DFT results

DFT-r2SCAN run on Sr3ZnSb3 [P-1], no spin finished: cell volume per atom = 33.5 Å³/atom
r²SCAN+U run on rhombohedral CdMn2UO6 [R3, #146] finished: cell volume per atom = 13.0 Å³/atom
DFT-r2SCAN run on rhombohedral ZnSiO2 [R-3m, #166] finished: cell volume per atom = 12.5 Å³/atom
DFT-r2SCAN run on rhombohedral MgGaAl2ZrN5 [R3m, #160] finished: cell volume per atom = 11.2 Å³/atom
DFT-r2SCAN run on triclinic Hf2SiO6 [P-1, #2] finished: cell volume per atom = 11.1 Å³/atom
r²SCAN+rVV10 run on monoclinic CrXeF6 [P2_1/c, #14] finished: cell volume per atom = 16.3 Å³/atom
DFT-r2SCAN run on orthorhombic Li4Mn4CN2S [Pnc2, #30] finished: cell volume per atom = 12.0 Å³/atom
DFT-r2SCAN run on tetragonal K3Ag5F16 [P422, #89] finished: cell volume per atom = 15.6 Å³/atom